DFT results

Crystal & Space group & Theory & Remark & E$_{form}$ [eV atom⁻¹] \\
\hline
TiW$_2$ & Fd$\bar{3}$m & BLYP & - & 0.0 \\
HfTiAg4Al2 & P-6m2 & DFT (r2SCAN) & - & 0.0 \\
LiAgNb$_2$O$_6$ & R3 & DFT (PBEsol) & - & -2.2 \\
CsRbS & R-3m & DFT (PBEsol) & - & -1.1 \\
CuAg$_2$Pd & I4/mmm & DFT-LDA & - & 0.0 \\
Hf$_2$Ta$_3$VC$_4$ & C2 & r2SCAN+D3(BJ) & - & -0.8 \\
TaRhFe & P6$_3$/mmc & MS-PBEl & - & -0.2 \\
ZrWGe$_2$Si$_2$ & C2/m & AM05 & doubtful: it includes the strain energy of another functional's geometry & -0.3 \\